First-principles data

Within r²SCAN molecular dynamics, one impact of a neutral 25 eV Ar atom on p(2×2) asymmetric-dimer model of clean Si(100) (incident at 75° from the normal, on a line that passes 0.90 Å from Si at the top and 1.96 Å from Si 0.7 Å below the top, slab at 0 K, at the moment of the greatest force on the projectile) (remark: one trajectory, not a mean) is found to have a force on the projectile of 9.9 eV/Å, a distance from the projectile to the nearest Si atom of 1.85 Å, a depth of the projectile (below the host's highest atom, negative above it) of -1.55 Å and a kinetic energy of the projectile of 19.28 eV.